DFT results

Task: estimate the GGA-PBEsol result for Ca₃I₂MgPSb (Pm) (fixed Ca₃MgPAsI₂ cell) (remark: without LO-TO splitting).
Answer: highest Γ-point phonon frequency 308 cm-1

Task: estimate the r²SCAN result for Se₄SnZn₂ (I4̄) (at a pressure of 3 GPa) (remark: without LO-TO splitting).
Answer: highest Γ-point phonon frequency 256 cm-1

Q: What does r²SCAN give for Ti2PtPdGa2 (P-6m2) (at 12 GPa) (remark: without LO-TO splitting)?
A: The highest Γ-point phonon frequency is 332 cm-1.

Task: estimate the r²SCAN result for BAl3AsSb3 (R3m) (remark: without LO-TO splitting).
Answer: highest Γ-point phonon frequency 549 cm-1